DFT results

ωB97M-V//ωB97X-D3(BJ) run on the reactant complex of the gas-phase protolysis Ru(CH3)Cp(CO)2 + HCOOH → Ru(HCOO)(CH3)(CO)2 + CpH, singlet (remark: not checked against measurements) finished: ΔH_298 with respect to the isolated reactants = -24.1 kJ/mol
PW6B95-D3(BJ)//ωB97X-D3(BJ) run on reactant complex of the gas-phase abstraction Sc(Me-amd)3 + CH3 → Sc(CH3NC(CH2)NCH3)(Me-amd)2 + CH4, doublet; Me-amd: N,N'-dimethylacetamidinate (remark: not checked against measurements) finished: ΔH_298 with respect to the isolated reactants = -11.7 kJ/mol
PBE0-D3(BJ)//ωB97X-D3(BJ) run on the reactant complex of the gas-phase ligand exchange Hf(N(CH3)2)4 + AlH(CH3)2 → HfH(N(CH3)2)3 + Al(N(CH3)2)(CH3)2, singlet (remark: not checked against measurements) finished: ΔH_298 with respect to the isolated reactants = -117.7 kJ/mol
PW6B95-D3(BJ)//ωB97X-D3(BJ) run on gas-phase adduct of Ta(OH)Br4 with H2O preceding protonolysis to Ta(OH)2Br3 and HBr, spin-zero state (remark: not checked against measurements) finished: ΔH_298 with respect to the isolated reactants = -73.0 kJ/mol
r2SCAN-D4//ωB97X-D3(BJ) run on prereaction complex for the ligand exchange TiH2I2(g) + AlH3(g) → TiH3I(g) + AlH2I(g), spin-zero state (remark: not checked against measurements) finished: ΔH_298 with respect to the isolated reactants = -188.1 kJ/mol
ωB97M-V//ωB97X-D3(BJ) run on the reactant complex of the gas-phase insertion Nb(CH3)3Cl2 + SiCl2 → Nb(SiCl3)(CH3)3Cl, singlet (remark: not checked against measurements) finished: ΔH_298 with respect to the isolated reactants = -29.3 kJ/mol
ωB97M-V//ωB97X-D3(BJ) run on reactant complex of the gas-phase ligand exchange Ti(CH3)2Cp2 + Zn(C2H5)2 → Ti(C2H5)(CH3)Cp2 + Zn(C2H5)(CH3), spin-zero state (remark: not checked against measurements) finished: ΔH_298 with respect to the isolated reactants = -25.6 kJ/mol
ωB97M-V//ωB97X-D3(BJ) run on reactant-side complex (gas-phase oxidative addition, IrCl(CO)2 + CH4 → IrH(CH3)Cl(CO)2), spin-zero state (remark: not checked against measurements) finished: ΔH_298 with respect to the isolated reactants = -37.6 kJ/mol